{"compound": "[Ti(C₃H₅O₃)(OH)(H₂O)₃]²⁺(aq)", "system": "distorted octahedral, singlet, ligand bound by 1 alcohol O and 1 carboxyl O, protonated at carboxyl O; ligand, in any protonation state: L-lactate", "method": "ωB97M-V/SMD//B3LYP-D4 with no outer waters", "intrinsic atomic orbital charge on Ti [e]": 1.52, "intrinsic atomic orbital charge on the L-lactate ligand [e]": -0.05, "intrinsic atomic orbital charge on the hydroxide ligand [e]": -0.19, "mean intrinsic atomic orbital charge per water ligand [e]": 0.24, "intrinsic atomic orbital charge on the most positive H [e]": 0.457}